Calculated properties

Task: estimate the r2SCAN meta-GGA result for a (101̄0) slab of Hf₂Ni₄ZnIn (about 7 Å thick, with Pd for the outermost Ni).
Answer: work function φ 3.97 eV